crystal & symmetry & case & method & remark & result & measured \\
\hline
B2 C1 Ni2 Y1 & I4/mmm, No. 139 & - & PBEsol & - & calculated energy band gap 0.0 eV & band gap 0 eV (a metal, no gap) \\
N1 Ni8(111) slab & Fm-3m, No. 225 & d_slab = 8.2 Å & PBEsol+DMFT & - & calculated energy band gap 0.0 eV & - \\
Ni4 P2 Sr1(001) slab & P42/mnm, No. 136 & d_slab = 3.5 Å & PBEsol & doubtful & N(E) within ~0.2 eV of E_F 0.840 states/eV per atom & - \\
Zr3Nb3Sn2Pb & P-62m & - & HSE03+SOC & - & N(E) within ~0.4 eV of E_F 0.819 states/eV per atom & - \\
Cs2Se2O5 & P1 & - & r²SCAN50 & - & calculated largest eigenvalue gap in the neighborhood of the Fermi level 8.134 eV; calculated HOMO-LUMO gap 8.134 eV & - \\
Ca1 Ga1 Pd1 Sr1 & Amm2, No. 38 & - & HSEsol & - & calculated energy band gap 0.0 eV & - \\
Zn3Ga2Ge3N8 & P-4 & C substituting for N (next to 1 Ga, 2 Ge and 1 Zn), 1 in 16 & PBEsol & doubtful & substitutional energy 2.9 eV & - \\
Ca1 Cu1 Sn1(10-10) slab & P-62m, No. 189 & d_slab = 6.4 Å & vdW-DF3-opt2 & - & N(E) within ~0.2 eV of E_F 0.674 states/eV per atom & - \\
Cr1 Rh5(10-10) slab & P-62m, No. 189 & d_slab = 16.0 Å & HSE12s & doubtful: it includes the strain energy of another functional's geometry & E_surf 2.5 J m⁻² & - \\
As2 Cs2 In2 S1 & - & slab model of the (110) surface, thickness ≈ 12 Å, indices referred to the ordered cell, K substituted for the outermost Cs & LDA & - & electron affinity χ 2.8 eV & - \\
Al1 Ru4 Ta3(11-20) slab & R-3m, No. 166 & d_slab = 6.6 Å & r2SCAN & - & avg. NN distance r_NN 2.617 Å; film thickness measured between the outermost atomic centers 4.588 Å; minimum atomic pair distance r_min 2.562 Å & - \\
N4 V3 W3(110) slab & P4mm, No. 99 & d_slab = 8.2 Å & r²SCAN+SOC & - & workfunction 3.6 eV & - \\
ZrNi4Cu & F-43m & neutral Cu-on-Zr antisite, 24-atom cell, from the pure elements & TM & doubtful: it includes the strain energy of another functional's geometry & defect formation enthalpy ΔH_f 3.9 eV & - \\
Cl2 F4 Rb2 W1(010) slab & C2/m, No. 12 & d_slab = 6.2 Å & PBEsol & - & electron affinity χ 2.3 eV & - \\
pyrochlore-type In2Si2O7 & - & Ge-for-Si substitution (Ge(Si)), substitution level 1/8 & PBEsol & - & substitutional energy 3.0 eV & - \\
Ca2 Pt2 Sn1 & C2/m, No. 12 & Ge-for-Sn substitution (Ge(Sn)), substitution level 1/6 & r2SCAN & - & substitutional energy 0.1 eV & - \\